At the r2SCAN+rVV10 level, rhombohedral BaHfSe3 [R-3c] shows a formation energy from the elements of -1.9 eV atom⁻¹.
According to r2SCAN, GeNb2O7 [C2] has a density ρ of 4.88 g/cm^3, a ΔE vs. competing phases of 51 meV per atom and a cohesive energy of the solid of 6.18 eV atom⁻¹.
At the r2SCAN level, monoclinic LaPtAl [P21/c] shows a formation energy from the elements of -1.0 eV atom⁻¹.
At the HSE06 level, orthorhombic MnCrO4 (manganese chromate) [Cmcm] shows a calculated band gap of 1.2 eV.
At the HSEsol level, NaYSiS4 [Ama2] shows a net spin moment of 0.0 μB/atom.
At the r2SCAN level, tetragonal SrPtSn2Sb [I4mm] shows a net spin moment of 0.0 μB/atom.
At the r2SCAN level, cubic PaO (protactinium monoxide) [Fm-3m] shows a formation energy from the elements of -2.6 eV atom⁻¹.
At the r2SCAN level, tetragonal AgBa2F6 [I4/mmm] (remark: the magnetic order is undecided) shows a net spin moment of 0.1 μB/atom.
At the r2SCAN level, orthorhombic MnCo4Al [Cmmm] shows a maximum local magnetic moment of 3.34 μB, a magnetization of 1.69 T, an unsigned degree of spin polarisation at EF of 29 % and a FM stabilisation energy against the most favourable competing order of 140.5 meV per magnetic atom.
At the r2SCAN+rVV10 level, KHoBeF6 [P21/m] shows a formation energy from the elements of -4.0 eV atom⁻¹.
According to r2SCAN, monoclinic Na2ZnCo2O5 [P21/m] has a density ρ of 5.47 g/cm^3, a ΔE vs. competing phases of 32 meV per atom and a cohesive energy of the solid of 4.29 eV atom⁻¹.
According to PBE, NdGa [Cmcm] has a compression modulus of 55 GPa.
According to PBEsol against the same structure, HP-bismuth(III) oxide (compare: structure) has a relative energy ΔE_PBEsol referenced to the lower-energy structure reported for the trial of 34 meV per atom.
According to r2SCAN, Ca2BN2F [R-3m] has a formation energy from the elements of -2.0 eV atom⁻¹.
At the r2SCAN+rVV10 level, orthorhombic Mn2SiSe4 [Pnma] shows a maximum local magnetic moment of 4.39 μB, a magnetization of 0.00 T and a FM stabilisation energy against the most favourable competing order of -63 meV per magnetic atom.
At the r2SCAN+rVV10 level, tetragonal MgBeTe2 [I-42d] shows a formation energy from the elements of -0.7 eV atom⁻¹.
At the r2SCAN level, orthorhombic MoCr2C2 [Cmcm] shows a formation energy from the elements of 0.1 eV atom⁻¹.
At the PBE level, tetragonal KCo2Se2 [I4/mmm] shows a mean atomic volume of 20 Å^3/atom.
According to PBE, tetragonal AuUTe [P4/nmm] has a maximum local magnetic moment of 2.46 μB, a magnetization of 0.42 T, an unsigned degree of spin polarisation at EF of 92 % and a FM stabilisation energy against the most favourable competing order of 31 meV per magnetic atom.
At the r2SCAN level, tetragonal Rb2CrH5 [P4/mmm] shows a maximum local magnetic moment of 2.20 μB, a magnetization of 0.00 T and a FM stabilisation energy against the most favourable competing order of -51 meV per magnetic atom.
At the G0W0@r2SCAN level, tetragonal CaB2S4 [I-4] (start: r²SCAN) shows a min. Eg^dir (G0W0, r2SCAN start) of 5.26 eV and a ΔEg (direct minus fundamental, G0W0 from r²SCAN) of 0.17 eV.
At the PBE level, cubic TiTaCo2 [Fm-3m] shows a formation energy from the elements of -0.3 eV atom⁻¹.
At the r2SCAN+rVV10 level, orthorhombic K3NbO2(O2)2 [Fmm2] shows a density ρ of 3.10 g/cm^3 and a cohesive energy of the solid of 4.58 eV atom⁻¹.
At the r2SCAN+U level, orthorhombic LuVO3 [Fddd] shows a maximum local magnetic moment of 1.47 μB, a magnetization of 0.00 T and a FM stabilisation energy against the most favourable competing order of -45 meV per magnetic atom. Experiment gives LuVO3 (distorted perovskite, Pnma) an ordered moment of 1.18 μB (for V, 4.2 K, neutron diffraction).